Calculated properties

At the DFT-r2SCAN level, the (20-1) facet of iron vanadium selenide FeV2Se4 (Cm) (top layer Se, then Se and V, from the bulk band edges) shows an electron affinity (EA) of 5.05 eV.